Simulation summary

Calculations on intact adsorbed EtSH on Ru(0001), with a quarter layer of O in hcp hollows (2×2) (coverage 0.99 per nm²) with r2SCAN on r2SCAN+rVV10 geometries yield a work function with the adsorbate of 4.30 eV. Calculations on reacted GeI4 (split into GeI (on Cu) and 3 × I (on Cu)) on clean Cu(111) (areal coverage of 1.14 per square nanometer) with r2SCAN on r2SCAN+rVV10 geometries (remark: other products may be lower) yield a work function with the adsorbate of 4.64 eV. With r2SCAN on r2SCAN+rVV10 geometries, we obtain for reacted SiCl2 (split into ClSi (on Ir) and Cl (on Ir)) on bare Ir(111) (coverage 0.98 per nm²) (remark: other products may be lower) a work function with the adsorbate of 5.33 eV. Calculations on reacted trisilylamine (split into H4NSi3 (on Al and Ru) and 5 × H (on Ru)) on clean (110) surface of RuAl (areal coverage of 1.00 per square nanometer) with r2SCAN on r2SCAN+rVV10 geometries (remark: other products may be lower) yield a work function with the adsorbate of 5.09 eV. Calculations on intact adsorbed iPrOH on clean (110) surface of NiAl (areal coverage of 1.08 per square nanometer) with r2SCAN on r2SCAN+rVV10 geometries yield a work function with the adsorbate of 3.61 eV. Calculations on the adsorbed product of the step aniline → NHPh* + H* (aniline dissociates at a bond to H) on bare W(110) (coverage 0.88 per nm²) with r2SCAN on r2SCAN+rVV10 geometries (remark: the product may have lower forms) yield a work function with the adsorbate of 3.95 eV. Calculations on intact adsorbed Si(nPr)Cl3 on clean (100) surface of TiN (areal coverage of 0.86 per square nanometer) with r2SCAN on r2SCAN+rVV10 geometries (remark: at best metastable, as a reacted form is lower; a bond of the surface opens) yield a work function with the adsorbate of 3.33 eV. With r2SCAN on r2SCAN+rVV10 geometries, we obtain for intact adsorbed SiMe3(NMe2) on bare C54-phase TiSi₂(001) (areal coverage of 0.64 per square nanometer) (remark: the thin slab distorts; the surface is metastable, as it has a lower form; a bond of the surface opens) a work function with the adsorbate of 3.23 eV. Calculations on reacted AlMe2Cl (split into CH3Al (on Co), CH3 (on Co) and Cl (on Co)) on clean Co(0001) (areal coverage of 1.19 per square nanometer) with r2SCAN on r2SCAN+rVV10 geometries (remark: other products may be lower) yield a work function with the adsorbate of 4.33 eV. Calculations on reacted tricarbonyl(2,3-dimethylbutadiene)ruthenium (split into C8H10O2Ru (on Mo and O) and CO (on Mo)) on (110) surface of molybdenum with a 2×1 superstructure of oxygen in threefold hollows at half-monolayer coverage (areal coverage of 0.89 per square nanometer) with r2SCAN on r2SCAN+rVV10 geometries (remark: other products may be lower) yield a work function with the adsorbate of 4.13 eV. With r2SCAN on r2SCAN+rVV10 geometries, we obtain for intact adsorbed AlEt3 on Si-terminated bare CoSi₂(111) surface (outermost trilayer Si-Co-Si) (areal coverage of 0.91 per square nanometer) (remark: at best metastable, as a reacted form is lower) a work function with the adsorbate of 4.69 eV. Calculations on reacted SiI4 (split into ISi (on Rh) and 3 × I (on Rh)) on bare Rh(111) (coverage 1.01 per nm²) with r2SCAN on r2SCAN+rVV10 geometries (remark: other products may be lower) yield a work function with the adsorbate of 4.58 eV. Calculations on intact adsorbed O2 on bare, unpassivated NiSi(010) (space group No. 62, Pnma setting, b shortest) (areal coverage of 0.89 per square nanometer) with r2SCAN on r2SCAN+rVV10 geometries (remark: the thin slab distorts; the surface is metastable, as it has a lower form; at best metastable, as a reacted form is lower) yield a work function with the adsorbate of 5.21 eV.